According to DFT-r2SCAN, LiBe4AlN4 [P2/m] has a heat of formation of -1.21 eV per atom.
At the r2SCAN+rVV10 level, CoK$_2$O$_3$ [Cmcm] shows a density ρ of 3.51 g/cm³, an energy relative to competing phases of 32 meV/atom and an E$_{coh}$ of 4.06 eV per atom.